DFT results

Crystal; Space group; Method; Bulk modulus K [GPa]
NdBi2O4I; P4/mmm; r2SCAN; 69
NiCr3(PO4)4; Pm; r2SCAN+U; 84
Sc3RhInAl2Ge2; Amm2; r2SCAN; 108
MgTiCu4; P4/mmm; r2SCAN; 115